Crystal	Case	Functional	Remark	Result
a 2-atom Ni cluster on Si(111), with one CH3 on each top Si atom	lowest form found, unreacted with the surface	HSE06+D3(BJ)//r²SCAN+rVV10	the same calculation in r2SCAN+rVV10 missed its lab check; an atom lies within the surface; may include a change of the surface itself; includes the cost of raising sunken adatoms to the surface	binding energy per atom relative to isolated adatoms (positive = bound) -0.74 eV; ΔE for detaching one adatom to infinite separation on the surface -1.49 eV
a 3-atom Ti cluster on TiN(111), with a full layer of F in the places of the next N	lowest form found, including any reaction with the surface	r²SCAN+rVV10	this method missed its lab check; it reacts with the surface, and a lower structure may well be missing; an idealized termination	binding energy per atom relative to isolated adatoms (positive = bound) 1.28 eV; per-atom energy with the bulk metal as zero 1.07 eV; binding energy per atom relative to free atoms (positive = bound) 3.80 eV